With r2SCAN + Landauer transport, we obtain for C at the Σ3 (112)[1-10] symmetric tilt grain boundary (coherent twin) in bcc Mo (interstitial, 2.74 solute atoms per nm²) (remark: this method missed its lab check on pure metals' clean boundaries; may not be converged) an added area-specific resistance vs. the undoped boundary of 0.125 fΩ m², an AR of 0.779 fΩ m², a mean electron reflection probability of 48.3 % and a conductance per area from the Landauer formula of 0.6205 ×10¹⁵ S/m².
With r2SCAN + Landauer transport, we obtain for interstitial F at the asymmetric 70° grain boundary (10 -6 -4 1)/(8 -6 -2 -9) in hcp Ru (site ranked 3 of 79 from the most stable by a learned potential, 0.99 solute atoms per nm²) (remark: this method missed its lab check on pure metals' clean boundaries) an added area-specific resistance vs. the undoped boundary of 0.019 fΩ m², an AR of 0.779 fΩ m², a mean electron reflectance with the (10 -6 -4 1) grain as the incident side of 52.3 %, a mean electron reflectance with the (8 -6 -2 -9) grain as the incident side of 58.0 % and a conductance per area from the Landauer formula of 0.7079 ×10¹⁵ S/m².
Calculations on C at the Σ7 (321) symmetric tilt boundary with a [-111] tilt axis in fcc rhodium (interstitial solute, areal density 1.23 nm⁻²) with LAK + Landauer transport (remark: the same calculation in r2SCAN missed its lab check on pure metals' clean boundaries; may not be converged) yield an added area-specific resistance vs. the undoped boundary of -0.010 fΩ m², an AR of 0.484 fΩ m², a mean electron reflection probability of 53.0 % and a conductance per area from the Landauer formula of 1.094 ×10¹⁵ S/m².
With PBEsol + Landauer transport, we obtain for Si substituting for Ru at the Σ3 (112)[1-10] symmetric tilt grain boundary in CsCl-type RuAl (4.59 solute atoms per nm²) (remark: the same calculation in r2SCAN missed its lab check on pure metals' clean boundaries; the solute changed the boundary's structure; may not be converged) an added area-specific resistance vs. the undoped boundary of 1.34 fΩ m², an AR of 1.96 fΩ m², a mean electron reflection probability of 72.9 % and a conductance per area from the Landauer formula of 0.3711 ×10¹⁵ S/m².
Calculations on the fcc Cu Σ13 (320)[001] symmetric tilt GB with Al at the boundary (on Cu sites, solute coverage 4.34 atoms/nm²) with LAK + Landauer transport (remark: the same calculation in r2SCAN missed its lab check on pure metals' clean boundaries; may not be converged) yield an added area-specific resistance vs. the undoped boundary of 0.063 fΩ m², an AR of 0.183 fΩ m², a mean electron reflection probability of 17.6 % and a conductance per area from the Landauer formula of 0.9584 ×10¹⁵ S/m².
Calculations on interstitial C at the Σ5 (310)[001] symmetric tilt grain boundary in L12 Al3Sc (0.95 solute atoms per nm²) with LAK + Landauer transport (remark: the same calculation in r2SCAN missed its lab check on pure metals' clean boundaries; may not be converged) yield an added area-specific resistance vs. the undoped boundary of 0.2 fΩ m², an AR of 2.01 fΩ m², a mean electron reflection probability of 53.7 % and a conductance per area from the Landauer formula of 0.2675 ×10¹⁵ S/m².
Calculations on B at the Σ7 (321) symmetric tilt boundary with a [-111] tilt axis in fcc iridium (interstitial solute, areal density 1.21 nm⁻²) with PBEsol + Landauer transport (remark: the same calculation in r2SCAN missed its lab check on pure metals' clean boundaries; may not be converged) yield an added area-specific resistance vs. the undoped boundary of -0.048 fΩ m², an AR of 0.675 fΩ m², a mean electron reflection probability of 57.7 % and a conductance per area from the Landauer formula of 0.8544 ×10¹⁵ S/m².
With PBEsol + Landauer transport, we obtain for F_i at the Σ3 (112)[1-10] STGB in CsCl-type NiAl (4.98 at/nm² of solute) (remark: the same calculation in r2SCAN missed its lab check on pure metals' clean boundaries; the solute changed the boundary's structure; may not be converged) an added area-specific resistance vs. the undoped boundary of 0.716 fΩ m², an AR of 0.996 fΩ m², a mean electron reflection probability of 51.1 % and a conductance per area from the Landauer formula of 0.5130 ×10¹⁵ S/m².